Computed values

At the r²SCAN level, interstitial C near the interface of SiO2 on the polar faces of 4H-SiC (4.5 Å into the amorphous SiO2 from interface 2, the C face, (000-1), of 4H-SiC against SiO2, bonded to 1 O + 1 Si at charge +2, bonded to 1 O + 2 Si at charge -2) (remark: one site in one model; shallow levels aren't counted; includes a wider rearrangement of the stack) shows an equilibrium defect charge at EF − EV = 0, referenced to the 4H-SiC valence band of 1 e and an equilibrium charge state at EF = EC in 4H-SiC of -1 e.